Calculations on TiBi2S6 [Fdd2] (+1.5% biaxial strain in the (001) plane, other dimensions held) with DFT (LDA) (remark: doubtful: it relaxed to a cell whose proportions differ from the given one's by over 8%) yield an energy relative to the unstrained cell of 1.449 meV/atom and a mean in-plane stress, positive in tension of 0.529 GPa. Calculations on rhombohedral LaGaO3 [R-3c] (+0.75% biaxial strain in the (0001) plane) with DFT-PBEsol yield an energy relative to the unstrained cell of 1.354 meV/atom and a mean in-plane stress, positive in tension of 2.724 GPa. Calculations on breithauptite (nickel antimonide) [P6_3/mmc] ([0001] axis strained uniaxially by -1%) with MACE-MPA-0 (machine-learned potential) yield an energy relative to the unstrained cell of 0.857 meV/atom and a uniaxial stress, positive in tension of -1.567 GPa. With PET-OMAD-S (machine-learned potential), we obtain for K2TaNbO6 [P4/mmm] (under +5.4% shear between [001] and [100]) an energy relative to the unstrained cell of 10.55 meV/atom and a shear stress of 4.981 GPa.